Simulation summary

We ran PBE+U on BeGdZn12 (Fm-3c) and found that its ΔE_f is -0.15 eV per atom. We ran PET-OMAD-S (machine-learned potential) on InN2Sc (P-4m2) and found that its ΔE_f is -0.86 eV per atom. We ran PBE on B2Co3Pd (Fmm2) (FM) (remark: doubtful: it includes the strain energy of another functional's geometry) and found that its ΔE_f is -0.08 eV per atom. We ran PBEsol on GeO4Si (Imm2) and found that its ΔE_f is -2.24 eV per atom. When CdHgS2 (P4/mmm) is calculated with PET-MAD-S 1.6 (machine-learned potential), the ΔE_f is -0.42 eV per atom. When Li4AgAlSn2 (C2/m) is calculated with PBEsol, the ΔE_f is -0.27 eV per atom. We ran LAK on Hf3NSi4Zr2 (R3m) (remark: doubtful: it includes the strain energy of another functional's geometry) and found that its ΔE_f is -0.64 eV per atom. When Si2Sn (P6/mmm) is calculated with LDA (remark: doubtful: it relaxed to a cell whose proportions differ from the given one's by over 8%), the ΔE_f is 0.38 eV per atom. We ran r²SCAN on α-RuP4 (P21/c) and found that its ΔE_f is -0.52 eV per atom. We ran PBEsol on Ba2InSbO6 (R-3) and found that its ΔE_f is -2.25 eV per atom. When AgMo (Cmmm) is calculated with PET-OMat-S (machine-learned potential) (remark: doubtful: it relaxed to a cell whose proportions differ from the given one's by over 8%), the ΔE_f is 0.50 eV per atom. We ran MACE-MPA-0 (machine-learned potential) on AlO4Ta (Cmmm) and found that its ΔE_f is -3.06 eV per atom. When AlCrHfN3 (I4mm) is calculated with PBEsol, the ΔE_f is -1.23 eV per atom. We ran r²SCAN on PtV3Zn8 (P4/mmm) (remark: not the ground state; doubtful: it includes the strain energy of another functional's geometry) and found that its ΔE_f is -0.16 eV per atom. When rock-salt SnSe (Fm-3m) is calculated with PBEsol, the ΔE_f is -0.45 eV per atom. As measured, SnSe (Pnma) has a formation enthalpy of -21.7 kcal/mol (298 K, hot-zone calorimetry). When Al4CuPt3 (R3) is calculated with PBEsol, the ΔE_f is -0.87 eV per atom.